{"compound": "Rh4AuMg3", "space_group": "P4/mmm", "method": "r2SCAN", "E_form [eV atom⁻¹]": -0.3}
{"compound": "Ti3Nb3Pt2", "space_group": "Pmm2", "method": "PET-OMat-S (machine-learned potential)", "E_form [eV atom⁻¹]": -0.5}
{"compound": "chalcopyrite CuAlS2", "method": "RPA@r2SCAN", "remark": "doubtful: it includes the strain energy of another functional's geometry", "E_form [eV atom⁻¹]": -1.1}
{"compound": "Fe5Mn3", "space_group": "I4/mmm", "method": "SCAN+rVV10", "remark": "doubtful: it includes the strain energy of another functional's geometry", "E_form [eV atom⁻¹]": 0.2}